DFT results

monoclinic HfO2(001) film on an amorphous SiO2 substrate, Hf atom (bonded to 6 O at 2.04 to 2.17 Å; 2.1 Å from the defect's centre; 1.6 Å into the monoclinic HfO2 from the interface) at an O vacancy (charge +2; 0.7 Å into the monoclinic HfO2 from the interface) in a stack; PBEsol ΔSCF on HSE06 geometries (remark: atoms' shifts narrowly missed their lab check; one small model of the interface; the frozen core made Hf's shifts 21% too large in test molecules); Hf 4f core-level shift relative to the mean binding energy inside the defect-free monoclinic HfO2: 0.99 eV; initial-state Hf 4f binding-energy shift with respect to the mean peak position inside the monoclinic HfO2 without the defect: 0.90 eV; total minus initial-state Hf 4f binding-energy shift, both referenced to the average inside monoclinic HfO2 without the defect: 0.09 eV